Computed values

1. K₃VO₃Se (P2₁/m, monoclinic): r2SCAN meta-GGA me* (DOS) 9.2 m_0, effective conduction band density of states (300 K) 7e+20 cm^-3, CB1–CB2 separation 0.00 eV, effective mass of holes 11 m_0, hole density-of-states effective mass 12 m_0, effective density of states for holes at T = 300 K 1e+21 cm^-3
2. LiCaMnH₈ (I4̄, tetragonal): r2SCAN meta-GGA me* (DOS) 1.6 m_0, effective conduction band density of states (300 K) 4.9e+19 cm^-3, CB1–CB2 separation 1.86 eV, effective mass of holes 9.1 m_0, hole density-of-states effective mass 17 m_0, effective density of states for holes at T = 300 K 1.7e+21 cm^-3
3. NaMn₆(P₃O₁₀)(P₂O₇)₂ (P2₁/m, monoclinic): r2SCAN+U me* (DOS) 0.50 m_0, effective conduction band density of states (300 K) 9e+18 cm^-3, energy separation to the next conduction band of the same spin 0.00 eV, effective mass of holes 4.6 m_0, hole density-of-states effective mass 5.2 m_0, effective density of states for holes at T = 300 K 2.9e+20 cm^-3
4. BaLaAgS3 (Pnma): r2SCAN+rVV10 me* (DOS) 1.7 m_0, effective conduction band density of states (300 K) 5.5e+19 cm^-3, CB1–CB2 separation 0.00 eV, effective mass of holes 1.2 m_0, hole density-of-states effective mass 1.1 m_0, effective density of states for holes at T = 300 K 2.9e+19 cm^-3
5. C₁₂H₁₆Cl₂CuN₄O₈ (P1̄, triclinic): r2SCAN+rVV10 me* (DOS) 17 m_0, effective conduction band density of states (300 K) 1.8e+21 cm^-3, energy separation to the next conduction band of the same spin 1.03 eV, exchange splitting between the conduction band minima of the two spin channels 1.01 eV, hole density-of-states effective mass 13 m_0, effective density of states for holes at T = 300 K 1.2e+21 cm^-3
6. K₂Yb₂BiAs (P4mm, tetragonal): r2SCAN+rVV10 me* (DOS) 0.70 m_0, effective conduction band density of states (300 K) 1.5e+19 cm^-3, CB1–CB2 separation 0.25 eV, energy separation ΔE to the next valence band 0.00 eV
7. C₁₂H₁₃BN₈ (P2₁, monoclinic): r2SCAN+rVV10 me* (DOS) 10 m_0, effective conduction band density of states (300 K) 8e+20 cm^-3, CB1–CB2 separation 0.00 eV, effective mass of holes 9.8 m_0, hole density-of-states effective mass 10 m_0, effective density of states for holes at T = 300 K 8.5e+20 cm^-3
8. PbMn(PO₄)₂ (C2/m, monoclinic): r2SCAN+U me* (DOS) 7.3 m_0, effective conduction band density of states (300 K) 4.9e+20 cm^-3, energy separation to the next conduction band of the same spin 0.22 eV, effective mass of holes 2.8 m_0, hole density-of-states effective mass 4.6 m_0, effective density of states for holes at T = 300 K 2.4e+20 cm^-3